First-principles data

At the r²SCAN on r²SCAN+rVV10 geometries level, an Al atom (bonded to 3 Cl, and to O of the surface) of intact adsorbed AlCl3 on α-cristobalite SiO2(101) with 4.9 Si-H per nm² (coverage 0.61 per nm²) shows a Q_Bader of Al (ground state) of 2.40 e, a final-state Bader charge of Al, including the core-hole charge of 2.62 e and a number of electrons gained by the adsorbate on core-hole formation from Bader analysis, which overestimates the charge transfer of 0.14. At the DFT (r2SCAN) level, an K atom dissolved interstitially in amorphous Ta4N (inserted into the largest voids, then relaxed, average over sites) (remark: a learned potential made the glass) shows a Bader charge of K at its equilibrium site of 0.49 e, a volume assigned to potassium at rest by Bader partitioning of the charge density of 13.8 Å^3, a local magnetic moment of K in the relaxed position of 0 μB and a minimum interatomic distance to K at its resting site of 2.53 Å. At the optB88-vdW on rev-vdW-DF2 geometries level, an ordered monolayer of the phosphonic acid C4H11O3P (R-PO(OH)2 → RPO3H* + H*, R = butyl, H* on a surface anion) on clean monoclinic ZrO2(001) (remark: this kind of calculation missed its lab check; at one density or more, protons moved, so the layer isn't quite the equation's product; at one density or more, includes a rearrangement of the surface) shows a grafting density that minimizes the energy per molecule (candidates 2.48 and 3.73) of 2.48 molecules/nm². According to DD-PBE0 on r²SCAN geometries, an Ir atom dissolved interstitially in amorphous Zn2SiO4 (charge state q = 0, lowest-energy site per supercell, averaged over supercells) (remark: not checked against measurements; a learned potential made the glass; charge or spin leaves the guest in some cells; an electronic state is unsure) has a solution energy referenced to the isolated Ir atom of -2.90 eV. At the r²SCAN on HSE06 geometries level, the Ge_Ga–Mg_Ga center in beta-gallium oxide in C2/m, No. 12 (charge +1, spin 1/2, on the Ga site with 4 O at a mean 1.84 Å and the Ga site with 6 O at a mean 2.00 Å, about C1 symmetry, nucleus: Mg with 6 O at 1.99 to 2.11 Å, part of the defect, 2.1 Å from the atom with the most spin) shows an e²qQ/h for ²⁵Mg of -4.25 MHz and a Voronoi atomic spin population ρ of -0.003 electrons. At the ωB97X-D3(BJ) level, gaseous MoCl5(OSiMe3)⁺ (doublet, cation of: pentachloro(trimethylsiloxo)molybdenum) (remark: the ion is at best metastable) shows a most positive spin population of an individual chlorine atom from Hirshfeld analysis of 0.55 and a trimethylsiloxo-ligand Hirshfeld spin population of 0.00. According to r²SCAN molecular dynamics, the recoil ejection of Ga from the surface of clean GaN(10-10) (Ga atom 0.26 Å below the topmost atom, with 3 Ga-N bonds to the surface, 10.3 eV recoil along the outward surface normal, 0.99 nm² cell, 0 K, single trajectory) has a Ga kinetic energy perpendicular to the surface at 98.93 fs of 1.97 eV, a Ga kinetic energy perpendicular to the surface at 121.38 fs of 1.45 eV and a Ga kinetic energy perpendicular to the surface at 146.64 fs of 1.13 eV. According to r²SCAN+rVV10 + harmonic transition-state theory on rescaled rev-vdW-DF2 geometries and vibrations, S out-diffusion at Si-terminated Mo3Si(110) (1.5 S nm⁻², initial state: lowest-energy site 2.15–4.3 Å deep, final state: lowest-energy site ≤ 2.15 Å deep) (remark: not checked against measurements; metastable, as a structure with a displaced host atom lies over 1 eV lower) has a log10 of the rate coefficient in 1/s at 200 °C of 2.3, a log10 of the rate coefficient in 1/s at 300 °C of 4.1 and a log10 of the rate coefficient in 1/s at 400 °C of 5.4. According to ωB97X-V, an intermediate of the gas-phase ligand exchange WHCl4 + BH3 → WH2Cl3 + BH2Cl (doublet, with both the old and the new bonds, off the path) has a B–Cl distance (bond formed in the reaction) of 1.94 Å and a B–Cl Mayer BO (bond made in the reaction) of 0.73. At the r²SCAN + T-matrix and Boltzmann transport level, Sr_Zn in rhombohedral ZnInGaO4 (indium gallium zinc oxide) in R3m, No. 160 (ordered structure, neutral charge state, defect concentration 1×10²⁰ cm⁻³) (remark: this method missed its lab check; the real, disordered material conducts heat much less well) shows a ⟨τ_ph-def⁻¹⟩ at 0.5 THz (IFC perturbation only) of 0.21 ns⁻¹, a ⟨τ_ph-def⁻¹⟩ at 1 THz (IFC perturbation only) of 4.6 ns⁻¹, a ⟨τ_ph-def⁻¹⟩ at 1.5 THz (IFC perturbation only) of 57 ns⁻¹, a ⟨τ_ph-def⁻¹⟩ at 2 THz (IFC perturbation only) of 130 ns⁻¹, a ⟨τ_ph-def⁻¹⟩ at 3 THz (IFC perturbation only) of 69 ns⁻¹ and a ⟨τ_ph-def⁻¹⟩ at 4 THz (IFC perturbation only) of 38 ns⁻¹. According to hybrid DFT (HSE06), F on C's site next to Sc on Si's site in 4H-SiC in P63mc (4H polytype, charge +1, spin 1/2, on the hexagonal site of C and the quasi-cubic site of Si, about Cs symmetry, nucleus: Si with 4 C at 1.87 to 1.90 Å, 2.89 Å from the atom with the most spin) has a Voronoi atomic spin population ρ of 0.029 electrons, a N_s↑ − N_s↓ in the atom's PAW sphere of 0.004 electrons, a l = 1 component of the spin population in the atom's PAW sphere of 0.008 electrons and an atomic d spin population ρ_d (PAW sphere) of 0.006 electrons. According to optB86b-vdW on r²SCAN geometries, Na_Nb in trigonal Nb2N (diniobium nitride) in P-31m, No. 162 (chemical potentials bounded by the elemental phases or spontaneous vacancy formation, competing compounds not considered) (remark: not checked against measurements) has a defect formation energy of dissolved Na, Nb-rich chemical potentials, bulk Na reference of 2.64 eV and a defect formation energy of dissolved Na, N-rich chemical potentials, bulk Na reference of 1.06 eV. At the hybrid DFT (HSE06) level, the Al_Ge–N_Ge center in diamond-cubic germanium (at the measured lattice, charge -1, spin 1/2, about Cs symmetry, nucleus: Al with 1 N at 1.90 Å and 3 Ge at 2.49 to 2.54 Å, part of the defect, 3.61 Å from the atom with the most spin) (remark: this charge is never the stable one; the isotropic part lacks core polarization) shows a ²⁷Al Fermi contact coupling A_iso of -6.54 MHz and a ²⁷Al anisotropic hyperfine constant b (A∥ = a + 2b) of 0.72 MHz. According to r²SCAN on r²SCAN+rVV10 geometries, a C atom (in a molecule with no bond to the surface; bonded to 2 H, N and C; one of 8 alike) of intact adsorbed Hf(NEt2)4 on hydroxylated α-Al2O3(0001), with 15.3 bridging OH per nm² (coverage 0.73 per nm²) has a Q_Bader of C (ground state) of 0.41 e, a final-state Bader charge of C, including the core-hole charge of -0.74 e, a number of electrons gained by the adsorbate on core-hole formation from Bader analysis, which overestimates the charge transfer of 0.07 and a full span of initial-state C 1s XPS shifts within the set of like atoms (highest − lowest) of 0.45 eV. According to RPBE, a single bismuth adatom at an A-type step, with its square microfacet, on Ir(111) (remark: the same calculation in r2SCAN+rVV10 missed its lab check on barriers) has a diffusion barrier for hops on the terrace above the step of 0.250 eV, an activation energy for adatom hopping along the foot of the step of 0.554 eV, an energy barrier for an adatom at the upper step edge to hop down to the lower terrace of 0.139 eV and a Schwoebel barrier for hopping over the step edge (descent saddle less terrace saddle) of -0.139 eV. At the r²SCAN+rVV10 with HSE06 band edges level, Pd_Mo in 2H-molybdenum diselenide (under the most favourable growth conditions for the dopant, Δμ_Pd = -0.55 eV and Δμ_Mo = -1.84 eV relative to the elemental phases) (remark: not checked against measurements) shows a defect formation energy ΔH_D,q (q = +2, E_F = E_V) of 2.85 eV, a defect formation energy ΔH_D,q (q = +1, E_F = E_V) of 2.49 eV, a defect formation energy ΔH_D,q (q = 0, E_F = E_V) of 2.76 eV, a defect formation energy ΔH_D,q (q = -1, E_F = E_V) of 3.44 eV, a defect formation energy ΔH_D,q (q = -2, E_F = E_V) of 4.71 eV and a defect formation enthalpy with the Fermi energy at midgap of 2.75 eV. At the DFT (r2SCAN) level, the V_Zr–H_i center in zircon (ZrSiO4) (C1 geometry, q = -3) shows a H-O bond distance at the defect site of 0.975 Å, a H...O separation between the hydrogen of the defect and the closest acceptor it points towards of 2.151 Å and a total magnetic moment (spin contribution) of 0 μB. According to hybrid DFT (HSE06), cation-codoped polar orthorhombic HfO2 containing Y (6.25% of cation sites) and Mo (3.12% of cation sites) (zero external stress, random alloy modelled by one Hf29Y2MoO64 SQS) (remark: not checked against measurements) has a calculated electronic band gap (counting any defect levels) of 3.36 eV. At the rev-vdW-DF2 level, Al(acac)Cl adsorbed on Al-terminated NiAl(100) (acac: acetylacetonate) shows an Al-Cl bond length of the adsorbed species of 2.11 Å. At the hybrid DFT (HSE06) level, an N vacancy with added 2 F near the interface of pseudomorphic Al0.25Ga0.75N on GaN(0001) (1.0 Å into the Al0.25Ga0.75N from interface 1, the Ga face, (0001), of GaN against Al0.25Ga0.75N) (remark: one site in one model; not checked against measurements) shows a binding energy (positive if bound) relative to 2 separate atoms of interstitial F 4.5 Å into the Al0.25Ga0.75N (Fermi level at the VBM of GaN) of 9.27 eV, a binding energy (positive if bound) relative to 2 separate atoms of interstitial F 4.5 Å into the Al0.25Ga0.75N (Fermi level at mid-gap of GaN) of 7.00 eV and a binding energy (positive if bound) relative to 2 separate atoms of interstitial F 4.5 Å into the Al0.25Ga0.75N (Fermi level at the CBM of GaN) of 3.70 eV. According to ωB97M-V/SMD//B3LYP-D4, the third transition state in the aqueous cleavage of the W-N bond of WO2(OH)-NHWO2OH (a cluster model of the oxidised surface of a nitride of W) by H3PO4 (3 further explicit waters, etchant at 1 mol/L, a path on which the metal first binds the new group; at this point: W-N breaks) (remark: the vibrations don't confirm a saddle) has a W-N Wiberg bond order (bond to the leaving group) of 0.04, an IAO partial charge of the central W of 2.07 e and a q_IAO(leaving N) of -0.90 e. According to r²SCAN ΔSCF on r²SCAN+rVV10 geometries, an F atom (bonded to C; one of 6 alike) of intact adsorbed hexafluoroacetylacetone (enol) on bare Ta(110) slab (adsorption density 0.81 nm⁻²) (remark: its lab check passed, but had no case like this) has a F 1s core-level binding energy relative to E_F (calibrated against one experimental peak) of 687.72 eV. At the DFT (r2SCAN) level, an O atom (bonded to 2 Ga and 1 Zn; 2.80 Å from the defect) at an O vacancy holding two H (charge +2; as one H on metal and a hydroxyl; the missing O was bonded to 1 Ga and 2 Zn; nearest metals Ga at 1.9 Å, Zn at 2.0 Å, Zn at 2.5 Å, Ga at 3.3 Å and Zn at 3.4 Å) in amorphous indium gallium zinc oxide with an atomic ratio of In:Ga:Zn = 1:1:2 (remark: such values missed their lab check; a learned potential made the glass) shows a nuclear quadrupole coupling constant C_Q of ¹⁷O of 5.22 MHz and an electric field gradient asymmetry parameter of 0.18. According to r²SCAN+rVV10, the reaction CH3* + H* → CH4(g) (recombinative desorption) at two top atoms that face each other across a trough (Ga-CH3 and Sb-H) on otherwise clean GaSb(110) surface (1.58 nm² slab cell) (remark: not checked against measurements) has a net reaction energy to the desorbed, separated products of -0.74 eV, a reaction energy with products still adsorbed of -0.92 eV and a product desorption energy of 0.18 eV.